First-principles data

Crystal, Space group, Case, Functional, Remark, Result
monoclinic VHf3O8, C2/m, "neutral vacant oxygen site (Va_O) (site 1 of 3), 36 atoms per supercell", PBE0, -, net spin moment of the cell 5 μB; largest spin moment on one atom 1.627 μB
orthorhombic BiInTe, Pnma, "antimony incorporated on the tellurium sublattice (Sb_Te), 12.5% Sb doping", DFT (PBEsol), doubtful, net spin moment of the cell 0.328 μB; largest spin moment on one atom 0.051 μB
orthorhombic AuNaO2, Cmcm, "nickel incorporated on the gold sublattice (Ni_Au), sublattice concentration 1/8", PBEsol+U, -, net spin moment of the cell 0.999 μB; largest spin moment on one atom 0.940 μB
orthorhombic VFeO4, Imma, "fluorine incorporated on the oxygen sublattice (F_O) (next to 1 V), sublattice concentration 1/16", r2SCAN meta-GGA, -, net spin moment of the cell 1 μB; largest spin moment on one atom 3.971 μB
hexagonal AuKCl2, P63/mmc, "tellurium incorporated on the chlorine sublattice (Te_Cl), sublattice concentration 1/16", revTPSS, -, net spin moment of the cell 1 μB; largest spin moment on one atom 0.397 μB
hexagonal GaNiV, P-6m2, "aluminum incorporated on the gallium sublattice (Al_Ga), sublattice concentration 1/12", DFT (PBEsol), doubtful, net spin moment of the cell 1.994 μB
Sn2La2O7 pyrochlore, -, "titanium incorporated on the lanthanum sublattice (Ti_La), sublattice concentration 1/8", r2SCAN meta-GGA, -, net spin moment of the cell 1 μB; largest spin moment on one atom 0.735 μB
PbCa2Br6, -, "selenium incorporated on the bromine sublattice (Se_Br) (next to 1 Ca and 2 Pb) in a sheet, sublattice concentration 1/18", TASK, -, net spin moment of the cell 1 μB; largest spin moment on one atom 0.432 μB
ScBr3, -, "Se substituting for Br in a sheet, 16.7% Se", DFT-LDA, -, net spin moment of the cell 1 μB; largest spin moment on one atom 0.323 μB
naquite (FeSi), -, "lithium incorporated on the silicon sublattice (Li_Si), sublattice concentration 1/16", r2SCAN meta-GGA, "doubtful: the moment doesn't fit the electron count, so bands are partly filled on this k-mesh", net spin moment of the cell 20.55 μB; largest spin moment on one atom 1.807 μB
trigonal SnZrS2Se2, P-3m1, "antimony incorporated on the tin sublattice (Sb_Sn), sublattice concentration 1/4", vdW-DF-cx, "doubtful: the moment doesn't fit the electron count, so bands are partly filled on this k-mesh", net spin moment of the cell 0.552 μB; largest spin moment on one atom 0.085 μB
rhombohedral ScAsO3, R3m, "germanium incorporated on the arsenic sublattice (Ge_As), sublattice concentration 1/7", DFT (PBEsol), -, net spin moment of the cell 1 μB
CoGaB2O6, R-3, "neutral O vacancy, 40-atom cell", DFT (PBEsol), -, net spin moment of the cell 6 μB; largest spin moment on one atom 2.575 μB
orthorhombic OsCsNO3, Pnma, "phosphorus incorporated on the oxygen sublattice (P_O) (3-fold site), sublattice concentration 1/12", r2SCAN+D3(BJ)-ATM, -, net spin moment of the cell 1 μB; largest spin moment on one atom 0.412 μB
Ca2SnO4, Pbam, "Au substituting for Sn, 1 in 4", MS-B86bl, -, net spin moment of the cell 1 μB; largest spin moment on one atom 0.321 μB
hexagonal WSSe, P-6m2, "iron incorporated on the tungsten sublattice (Fe_W) (next to 6 S), sublattice concentration 1/8", rev-vdW-DF2, -, net spin moment of the cell 2.002 μB; largest spin moment on one atom 1.770 μB